Computed values

InSe (indium(II) selenide), freestanding sheet, in-plane uniaxial ε = +2.4%, ⊥ shortest lattice translation; GGA-PBEsol; valence band maximum below the vacuum level: 5.92 eV
Nb$_5$C$_2$Ge$_2$Sn (#160); r²SCAN; ρ: 6.935 g/cm^3; nearest-neighbor distance averaged over all atoms: 2.302 Å; a: 3.182 Å; lattice parameter c: 61.63 Å; mean first-shell distance at the Nb site: 2.336 Å
As3Sb (Pm), at 2 GPa; GGA-PBEsol (remark: without LO-TO splitting); highest optical phonon frequency at Γ: 209 cm-1
CuGaO$_2$ (copper(I) gallium oxide) (#156), biaxially strained by -1% in the (0001) plane; PBE+D3(BJ); a: 3.180 Å; lattice parameter c: 16.16 Å; ρ: 5.820 g/cm^3; nearest-neighbor distance averaged over all atoms: 1.913 Å; shortest Cu–X distance (X in the first shell): 1.843 Å; maximum first-shell Cu–neighbour separation r$_{max}$: 2.074 Å; vs lab value: unstrained CuGaO2 (R-3m): density = 6.034 g/cm³ (X-ray)
B$_3$As$_2$Sb (#44), constrained to the B$_3$P$_2$Sb lattice; revPBE+D3(BJ); G$_{VRH}$: 136.8 GPa; Young's modulus (Voigt–Reuss–Hill average): 335.2 GPa; ν$_{VRH}$: 0.225; longitudinal acoustic velocity (polycrystalline average): 7.712 km s⁻¹; v$_t$ (polycrystal): 4.593 km s⁻¹
SnSi$_4$C$_3$Ge$_2$ (#160); GFN1-xTB (tight binding); density of states within about 0.2 eV of the Fermi energy: 0.108 states/eV per atom
Ca2TiMnO6 (P4/mmm); PET-OMat-S (machine-learned potential) (remark: not the ground state; without LO-TO splitting); highest optical phonon frequency at Γ: 722 cm-1
Hf$_4$RuN$_5$ (#139); GGA-PBE; ρ: 12.87 g/cm^3; nearest-neighbor distance averaged over all atoms: 2.192 Å; a: 3.188 Å; lattice parameter c: 22.48 Å; average distance from the Ru site to its 6 nearest neighbors: 2.245 Å